DFT results

[DFT (LDA)] S5SeSn4Te2 (#1), lattice fixed to that of Pt4SeS5Te2: computed band gap = 0.0 eV
[DFT-HSE06] Ruddlesden–Popper Li2Nb2O7Sr (#139), +1% (001) biaxial strain, out-of-plane dimension fixed: computed band gap = 3.0 eV